Simulation summary

The Mg–Cl complex (Mg_Zr–Cl_O) in monoclinic zirconium dioxide (charge -2, spin 1/2, on the O site with 3 Zr at a mean 2.09 Å, about C1 symmetry, nucleus: Cl with 1 Mg at 2.35 Å and 2 Zr at 2.48 to 2.53 Å, part of the defect, 2.48 Å from the atom with the most spin) was studied in PBEsol on HSE06 geometries (remark: the isotropic part lacks core polarization; in a test radical the isotropic part was over 25% off the all-electron value), where its a_iso(³⁵Cl) equals -1.16 MHz and its ³⁵Cl dipolar hyperfine constant T (A∥ = a_iso + 2T) equals 0.63 MHz. The N–Cl complex (N_C–Cl_C) in 4H-silicon carbide (4H polytype, charge -1, spin 1/2, on the hexagonal site of C and the hexagonal site of C, about C1 symmetry, nucleus: Cl with 2 Si at 2.14 to 2.43 Å, part of the defect, 2.43 Å from the atom with the most spin) was studied in HSE06 (remark: the isotropic part lacks core polarization; in a test radical the isotropic part was over 25% off the all-electron value), where its a_iso(³⁵Cl) equals 41.4 MHz and its ³⁵Cl dipolar hyperfine constant T (A∥ = a_iso + 2T) equals 3.09 MHz.